Task: estimate the r²SCAN+rVV10 result for Sr4SBr6 (P42/nmc).
Answer: V_zz(Sr) -6.41 ×10²¹ V/m², asymmetry parameter of the electric field gradient at Sr 0.05, magnitude of e²qQ/h at the Sr site 47.2 MHz, frequency of the uppermost Sr NQR line 7.87 MHz, V_zz(S) 0.68 ×10²¹ V/m² and asymmetry parameter of the electric field gradient at S 0.00